{"formula": "clean TiN(100) surface", "case": "reaction imidazole → C3H3N2* + H* (by C-H scission, on the surface's metal atoms), lateral cell area: 1.16 nm²", "xc": "r2SCAN+rVV10", "remark": "its electronic state is in doubt", "Bader charge of the reacting C atom at the transition state [e]": 0.69, "Bader charge of the reacting H atom at the transition state [e]": -0.24}
{"formula": "clean Mo(110) surface", "case": "reaction BuNH2 → C4H10N* + H* (by C-H scission; BuNH2 = butylamine), lateral cell area: 1.12 nm²", "xc": "r2SCAN+rVV10", "Bader charge of the reacting C atom at the transition state [e]": -0.20, "Bader charge of the reacting H atom at the transition state [e]": -0.20}
{"formula": "Rh(111) clean surface", "case": "reaction Et* + H* → C2H6 (ligand's removal by adsorbed hydrogen; following C2H6 → Et* + H*), 0.99 nm² slab cell", "xc": "r2SCAN+rVV10", "remark": "r2SCAN+rVV10's magnetism here may be an artefact", "Bader charge of the reacting C atom at the transition state [e]": -0.12, "Bader charge of the reacting H atom at the transition state [e]": 0.01}
{"formula": "clean W(110) surface", "case": "reaction Mo(NtBu)2(NMe2)2 → C12H29MoN4* + H* (by C-H scission; Mo(NtBu)2(NMe2)2 = bis(tert-butylimido)bis(dimethylamido)molybdenum), lateral cell area: 1.48 nm²", "xc": "r2SCAN+rVV10", "Bader charge of the reacting C atom at the transition state [e]": 0.16, "Bader charge of the reacting H atom at the transition state [e]": -0.23}